We ran r2SCAN on the recoil ejection of SiHCl2 from the surface of Si0.5Ge0.5(100)-(2×1), with one H on each dimer atom, then modified (added HCl: 4.9 per nm²) (kick along the outward normal to the group SiHCl2 as a whole, which has 1 Si-Ge bond to the surface and whose Si lies 2.42 Å below the highest atom, 1.22 nm² cell at 0 K) (remark: Bader's method divides the host's own bonds unreliably) and found that its Bader charge of the kicked Si (before the kick) is 2.08 e and its mean Bader charge of the Ge bonded to it (before the kick) is -0.11 e.
When the recoil ejection of Si(SiH)F2 from the surface of Si(111), with one H on each top Si atom, then modified (added HF: 1.7 per nm²) (kick along the outward normal to the group Si(SiH)F2 as a whole, which has 3 Si-Si bonds to the surface and whose Si lies 2.98 Å below the highest atom, 1.15 nm² cell at 0 K) is calculated with r2SCAN (remark: Bader's method divides the host's own bonds unreliably), the Bader charge of the kicked Si (before the kick) is 0.13 e and the mean Bader charge of the Si bonded to it (before the kick) is -0.05 e.